Computed values

Crystal, System, Functional, Remark, Result
"freestanding ZrO2 membrane with (001) faces and 6 cation layers, derived from the polar oIII polymorph (Pca2_1)", "polar axis along c, 1×2 supercell (53 Å²) with 2 OH⁻ adsorbed on the positive surface and 2 H⁺ on the negative surface, 2 Ga substituting for Zr and 1 oxygen vacancy, dopants in the outermost cation layer of the positive polar surface", LDA on r2SCAN+rVV10 geometries, not checked against measurements; includes a lasting rearrangement of the host, solution energy (taking up β-Ga2O3 and giving off monoclinic ZrO2) 0.136 eV per Ga
free-standing wurtzite (P6_3mc) ZnO(10-10) slab with 6 cation layers, "2×1 in-plane supercell, bare slab, 1 Ga replacing Zn plus 1 N replacing O in a 34 Å² cell, dopants in the film's middle layers", LDA on r2SCAN+rVV10 geometries, not checked against measurements, solution energy (taking up β-Ga2O3 and NH3 and giving off wurtzite ZnO and H2O) 1.444 eV per Ga; magnitude of the change on doping in the vacuum-level step 0.39 eV